compound & space group & system & theory & remark & result \\
\hline
zinc-blende ZnS & - & Co substituting for Zn (Co(Zn)), with the pure elements as reservoirs & r2SCAN with HSE06 band edges & not checked against measurements & formation energy with the Fermi level at midgap 0.99 eV; defect charge state q (EF at midgap) 0.00 e \\
rock-salt PbSe & Fm-3m, cubic & Bi substituting for Se (Bi(Se)), with the pure elements as reservoirs & hybrid DFT (HSE06) & not checked against measurements & formation energy with the Fermi level at midgap 2.08 eV; defect charge state q (EF at midgap) -1 e; defect formation energy at the valence band maximum (q = 0) 2.29 eV; defect formation energy at the valence band maximum (q = -1) 2.44 eV \\